crystal & symmetry & system & method & remark & formation energy [eV/atom] & experimental value \\
\hline
Y2Ni2Al & Immm & - & AM05 & - & -0.50 & - \\
FeB-type lanthanum monosilicide & Pnma, orthorhombic & - & r²SCAN & doubtful: it includes the strain energy of another functional's geometry & -0.80 & formation enthalpy -130 kJ/mol, or -0.65 eV/atom (298 K) \\
AuZnGa intermetallic & P-62m, hexagonal & - & r²SCAN & - & -0.13 & - \\
epsilon-gallium monotelluride & - & 2D sheet, number of layers: 1 & PBEsol+D3 & doubtful: it includes the strain energy of another functional's geometry & -0.23 & - \\
Ti2PdZn intermetallic & P4/mmm, tetragonal & - & GGA-PBEsol & - & -0.35 & - \\
Cu3Zn intermetallic & Pmmm, orthorhombic & - & GGA-PBEsol & - & -0.05 & Cu3Zn (phase not stated): formation enthalpy -30.1 kJ/mol (298 K) \\
ordered AlAs0.2Sb0.8 & Cm, monoclinic & - & LAK & - & -0.29 & - \\
KNa3In2Al2 intermetallic & P-4m2, tetragonal & - & PET-MAD-S 1.6 (machine-learned potential) & - & -0.04 & - \\
ordered In0.25Ga0.75Se & P1, triclinic & - & PBE+D3(BJ) & - & -0.49 & - \\
Ga4TeSe2S & P3m1, trigonal & - & revPBE+D3 & doubtful: it includes the strain energy of another functional's geometry & -0.58 & - \\
yttrium nickel silicide YNiSi3 & Cmmm, orthorhombic & - & GGA-PBE & doubtful: it includes the strain energy of another functional's geometry & -0.67 & - \\
Hf3Nb5C2N6 & Amm2 & - & r²SCAN & - & -1.39 & - \\